DFT-r2SCAN run on Mg7O24Si8 (C2/m) finished: bulk over shear modulus = 1.89, longitudinal sound speed = 7.43 km/s, transverse sound speed = 4.14 km/s, mean sound speed = 4.61 km/s, Debye temperature = 606 K, minimum lattice thermal conductivity = 1.7 W/(m K)
DFT-r2SCAN run on Ag2CdGeS4 (Pna2_1) finished: bulk over shear modulus = 3.76, longitudinal sound speed = 4.08 km/s, transverse sound speed = 1.81 km/s, mean sound speed = 2.04 km/s, Debye temperature = 214 K, minimum lattice thermal conductivity = 0.53 W/(m K)
DFT-r2SCAN run on CuHfInNi (P-3m1) (remark: metallic, and in good metals electrons carry most of the heat) finished: bulk over shear modulus = 2.25, longitudinal sound speed = 4.59 km/s, transverse sound speed = 2.43 km/s, mean sound speed = 2.71 km/s, Debye temperature = 320 K, minimum lattice thermal conductivity = 0.83 W/(m K)
r2SCAN+rVV10 run on Ba6F3NP2 (C2/m) finished: bulk over shear modulus = 1.76, longitudinal sound speed = 3.03 km/s, transverse sound speed = 1.72 km/s, mean sound speed = 1.91 km/s, Debye temperature = 188 K, minimum lattice thermal conductivity = 0.39 W/(m K)
r2SCAN+U run on CaF4V (I4_1md) finished: bulk over shear modulus = 3.54, longitudinal sound speed = 6.02 km/s, transverse sound speed = 2.73 km/s, mean sound speed = 3.08 km/s, Debye temperature = 379 K, minimum lattice thermal conductivity = 1.1 W/(m K)
DFT-r2SCAN run on Cu4GaGe3Sr2 (P-4m2) (remark: metallic, and in good metals electrons carry most of the heat) finished: bulk over shear modulus = 1.85, longitudinal sound speed = 4.58 km/s, transverse sound speed = 2.57 km/s, mean sound speed = 2.86 km/s, Debye temperature = 323 K, minimum lattice thermal conductivity = 0.78 W/(m K)
DFT-r2SCAN run on Ag3Al5La2 (Ibam) (remark: metallic, and in good metals electrons carry most of the heat) finished: bulk over shear modulus = 1.89, longitudinal sound speed = 4.90 km/s, transverse sound speed = 2.73 km/s, mean sound speed = 3.04 km/s, Debye temperature = 327 K, minimum lattice thermal conductivity = 0.75 W/(m K)
DFT-r2SCAN run on CdP2O6 (cadmium metaphosphate) (C2/c) finished: bulk over shear modulus = 2.07, longitudinal sound speed = 4.76 km/s, transverse sound speed = 2.58 km/s, mean sound speed = 2.88 km/s, Debye temperature = 358 K, minimum lattice thermal conductivity = 0.97 W/(m K)
DFT-r2SCAN run on CaNbO3 (P-1) finished: bulk over shear modulus = 2.30, longitudinal sound speed = 6.90 km/s, transverse sound speed = 3.62 km/s, mean sound speed = 4.05 km/s, Debye temperature = 512 K, minimum lattice thermal conductivity = 1.4 W/(m K)
r2SCAN+rVV10 run on ordered Sn0.25Ge0.75S (Pm) finished: bulk over shear modulus = 1.33, longitudinal sound speed = 3.76 km/s, transverse sound speed = 2.30 km/s, mean sound speed = 2.54 km/s, Debye temperature = 270 K, minimum lattice thermal conductivity = 0.59 W/(m K)
DFT-r2SCAN run on Ni7Cu4Zn (P-1) (remark: metallic, and in good metals electrons carry most of the heat) finished: bulk over shear modulus = 2.50, longitudinal sound speed = 5.61 km/s, transverse sound speed = 2.86 km/s, mean sound speed = 3.21 km/s, Debye temperature = 430 K, minimum lattice thermal conductivity = 1.3 W/(m K)
r2SCAN+rVV10 run on CdCsNaS2 (I-4m2) finished: bulk over shear modulus = 1.79, longitudinal sound speed = 3.39 km/s, transverse sound speed = 1.92 km/s, mean sound speed = 2.13 km/s, Debye temperature = 211 K, minimum lattice thermal conductivity = 0.44 W/(m K)
DFT-r2SCAN run on Ba2In3MgPt2 (Cm) (remark: metallic, and in good metals electrons carry most of the heat) finished: bulk over shear modulus = 1.91, longitudinal sound speed = 3.12 km/s, transverse sound speed = 1.73 km/s, mean sound speed = 1.93 km/s, Debye temperature = 192 K, minimum lattice thermal conductivity = 0.41 W/(m K)
DFT-r2SCAN run on AlMg2Zn (Amm2) (remark: metallic, and in good metals electrons carry most of the heat) finished: bulk over shear modulus = 2.00, longitudinal sound speed = 5.46 km/s, transverse sound speed = 2.99 km/s, mean sound speed = 3.34 km/s, Debye temperature = 375 K, minimum lattice thermal conductivity = 0.91 W/(m K)
DFT-r2SCAN run on Ir4LaSn6 (I-42m) (remark: metallic, and in good metals electrons carry most of the heat) finished: bulk over shear modulus = 2.20, longitudinal sound speed = 4.37 km/s, transverse sound speed = 2.33 km/s, mean sound speed = 2.60 km/s, Debye temperature = 277 K, minimum lattice thermal conductivity = 0.64 W/(m K)
DFT-r2SCAN run on AuCuF6Zn (C2/c) finished: bulk over shear modulus = 3.50, longitudinal sound speed = 3.84 km/s, transverse sound speed = 1.75 km/s, mean sound speed = 1.97 km/s, Debye temperature = 248 K, minimum lattice thermal conductivity = 0.73 W/(m K)